Computed values

r2SCAN with HSE06 band edges run on Rh₂Si/Si (100), with S segregation (remark: this method failed its lab check) finished: electron barrier = 0.46 eV, hole barrier = 0.66 eV
r2SCAN with HSE06 band edges run on LaPb₃/Ge (100) (remark: this method failed its lab check) finished: electron barrier = 0.20 eV, hole barrier = 0.45 eV
r2SCAN+rVV10 with HSE06 band edges run on PtTe (0001)/SrUO₄ (01-12) interface (remark: this method failed a lab check: a barrier's change between two metals on one substrate) finished: electron barrier = 1.25 eV, hole barrier = 2.11 eV
r2SCAN with HSE06 band edges run on Pd₂Si/InAs (110) (remark: this method failed a lab check: a barrier's change between two contacts on one III–V crystal; this method failed a lab check: a barrier's change between two nitrides or other such compounds on Si or Ge) finished: electron barrier = -0.45 eV, hole barrier = 0.70 eV
r2SCAN+rVV10 with HSE06 band edges run on monolayer α-In2Se3 (octahedral In down) on Os(10-10) (remark: the sheet didn't stay whole; this method failed a lab check: a barrier's change between two contacts, against spectra) finished: electron barrier = 0.115 eV, hole barrier = 1.422 eV
r2SCAN with hybrid band edges run on a-Al₀.₆Sc₀.₄O₁.₂₉N₀.₁₄/1L-WS₂ heterojunction (remark: a learned potential made the glass; this method failed its lab check) finished: electron barrier = 2.027 eV, hole barrier = 1.811 eV
DFT-r2SCAN run on Sn substituting for In at the TiN(001)/InP(001) interface, incorporated dose: 1.43x10^14 at/cm2 (remark: the Fermi level reaches a band edge; an idealized interface; this method failed its lab check on Si and Ge) finished: electron barrier = 0.04 eV, hole barrier = 0.99 eV
r2SCAN+rVV10 with HSE06 band edges run on Mo₂N (001)/Cs₂P₃ (001) interface (remark: this method failed a lab check: a barrier's change between two metals on one substrate) finished: electron barrier = 1.31 eV, hole barrier = 0.08 eV